Calculations on orthorhombic PtMnTeSe in Pmma (m/n superlattice, m = 1, n = 1) with r2SCAN meta-GGA (remark: not the ground state; doubtful: it includes the strain energy of another functional's geometry) yield a formation energy of -0.29 eV/atom.

With HSEsol, we obtain for a 2D slab of ordered In0.5Ga0.5Te a calculated band gap of 2.04 eV.

With DFT (PBEsol), we obtain for LiScSeS in P-6m2 (1 + 1 superlattice) a density of 3.118 g/cm³, a mean distance to the nearest neighbour of 2.530 Å, a lattice constant a of 4.382 Å, a lattice constant c of 5.219 Å, a mean distance from S to its 5 nearest neighbours of 2.562 Å and a mean distance from Se to its 5 nearest neighbours of 2.562 Å.

With r2SCAN meta-GGA, we obtain for hexagonal VTaC2 in P-6m2 a density of states within about 0.4 eV of the Fermi level of 0.436 states/eV per atom, a spin polarisation near the Fermi level of 8.76 % and a largest spin moment on one atom of 0.933 μB.

Calculations on trigonal GaAl2P3 in P3m1 with DFT (PBEsol) yield an electron effective mass of 0.33 m_e.

With DFT-LDA, we obtain for a 2D slab of ordered AlSe0.5S0.5 (parallel bilayer, Se-on-Al stacking) (remark: doubtful) an ionization potential of 5.70 eV.

Calculations on trigonal ordered Cd0.25Mg0.25Zn0.5Se0.5S0.5 in P3m1 (m/n superlattice, m = 2, n = 2) with PET-OMat-S+D3(BJ) (machine-learned potential) yield a shear modulus (Hill average) of 21.30 GPa, a Young's modulus (Hill average) of 57.09 GPa, an elastic constant C11 of 87.40 GPa, an elastic constant C12 of 46.46 GPa, an elastic constant C13 of 39.54 GPa and an elastic constant C33 of 110.1 GPa.

With MACE-MPA-0 (machine-learned potential), we obtain for tetragonal GdGeSn in I-4m2 a volume of 25.7 Å³/atom.

With PBE+D2, we obtain for a 2D slab of molybdenum diselenide (remark: doubtful: it includes the strain energy of another functional's geometry) a formation energy of -0.58 eV/atom.

With vdW-DF-cx, we obtain for a 2D slab of Bi2MnTe4 (parallel bilayer, Te-on-Bi stacking) an electron affinity of 3.94 eV.

With MACE-MPA-0 (machine-learned potential), we obtain for monoclinic NbZrTa2Si3Ge in Pm (m/n superlattice, m = 2, n = 2) a formation energy of -0.36 eV/atom.

Calculations on In6As4SbP in P3m1 (1 + 1 superlattice) with PET-OMAD-S (machine-learned potential) yield a bulk modulus of 52 GPa.

With r2SCAN meta-GGA, we obtain for a sheet of WS2 (two layers, parallel, S over W) a calculated smallest direct gap of 1.962 eV.

Calculations on monoclinic ordered Sn0.5Ge0.5S0.25Se0.75 in Pm (m/n superlattice, m = 2, n = 2) with rev-vdW-DF2 yield a density of 5.444 g/cm³, a mean distance to the nearest neighbour of 2.618 Å, a lattice constant a of 4.458 Å, a lattice constant b of 3.981 Å, a lattice constant c of 11.20 Å and a β of the conventional cell of 90.20 °.

With Stillinger-Weber (force field), we obtain for orthorhombic Cd3STeSe in Pmm2 (m/n superlattice, m = 1, n = 1) a shear modulus (Hill average) of 28.49 GPa, a Young's modulus (Hill average) of 72.06 GPa, a Poisson's ratio (Hill average) of 0.265, a longitudinal speed of sound in a polycrystal of 3.999 km/s, a transverse speed of sound in a polycrystal of 2.262 km/s and an elastic Debye temperature of 244.8 K.

With r2SCAN meta-GGA, we obtain for orthorhombic Sn8AuPd in C222 a density of states within about 0.4 eV of the Fermi level of 0.378 states/eV per atom.

With DFT (PBEsol), we obtain for A15 Mo3Ge a density of states within about 0.4 eV of the Fermi level of 0.467 states/eV per atom.

Calculations on a sheet of PbI2 (two layers, turned 180°, I over a deeper I) with PBE+D3(BJ) yield a binding energy of the two layers of 0.192 J/m².

Calculations on monoclinic ordered Ga0.5Al0.5As0.25P0.5Sb0.25 in Pm with PBE+D3(BJ) yield a hole mass (harmonic mean over directions) of 0.192 m_e.

Calculations on W in Im-3m with DFT (PBE) yield a lattice constant a of 3.183 Å, a density of 18.94 g/cm³, a mean distance to the nearest neighbour of 2.756 Å and a mean distance from W to its 8 nearest neighbours of 2.756 Å. In the lab, W (Im-3m) shows a = 3.16 Å (bcc, 298 K) and a density of 19.35 g/cm³ (A2).

With PBE+D3(BJ), we obtain for a 2D slab of indium(III) telluride (parallel bilayer, Te-on-In stacking) a lattice constant a of 4.221 Å, a mean distance to the nearest neighbour of 2.927 Å, a height between the outermost atoms of 16.70 Å and a spacing of the two layers' centres of 9.732 Å.

With PBE+D3(BJ), we obtain for a 2D slab of HfSTe (parallel bilayer, Te-on-Hf stacking) a density of states within about 0.2 eV of the Fermi level of 0.215 states/eV per atom and a binding energy of the two layers of 0.378 J/m².

Calculations on orthorhombic Al2GaIn3Sb3As3 in Pmm2 (m/n superlattice, m = 1, n = 1) with DFT (PBEsol) yield a density of 5.137 g/cm³, a mean distance to the nearest neighbour of 2.584 Å, a lattice constant a of 4.291 Å, a lattice constant b of 4.345 Å, a lattice constant c of 18.34 Å and a mean distance from Sb to its 4 nearest neighbours of 2.713 Å.

With PET-MAD-S 1.6 (machine-learned potential), we obtain for hexagonal ordered Ta0.5Nb0.5N in P-6m2 a volume of 10.8 Å³/atom.

Calculations on a 2D slab of BiSbSeTe2 (bilayer, parallel stacking, Te over Te) with optB86b-vdW (remark: doubtful) yield an ionization potential of 5.06 eV.

Calculations on a 2D slab of molybdenum ditelluride (bilayer, parallel stacking, Te above a hollow site) with rev-vdW-DF2 yield a binding energy of the two layers of 0.336 J/m².

Calculations on hexagonal VCsBr3 in P6_3/mmc with r2SCAN meta-GGA (remark: not the ground state) yield a calculated band gap of 1.73 eV.

With rev-vdW-DF2, we obtain for Sn2Ge2SSeTe2 in Pm (2 + 2 superlattice) a density of 5.670 g/cm³, a mean distance to the nearest neighbour of 2.711 Å, a lattice constant a of 4.627 Å, a lattice constant b of 4.129 Å, a lattice constant c of 11.48 Å and a β of the conventional cell of 90.25 °.

With DFT (PBEsol), we obtain for tetragonal ordered AlP0.5As0.25Sb0.25 in I-4 a formation energy of -0.39 eV/atom.

With DFT (PBEsol), we obtain for Ru2ZnSn in P4/mmm a density of states within about 0.4 eV of the Fermi level of 0.994 states/eV per atom.

Calculations on tetragonal ordered SrSe0.5S0.5 in P4/mmm (m/n superlattice, m = 1, n = 1) with DFT (PBE) (remark: doubtful) yield an electron effective mass of 0.40 m_e.

Calculations on orthorhombic ordered Hf0.5Zr1.5CN in Cmmm (m/n superlattice, m = 1, n = 1) with r2SCAN meta-GGA yield a density of states within about 0.4 eV of the Fermi level of 0.238 states/eV per atom.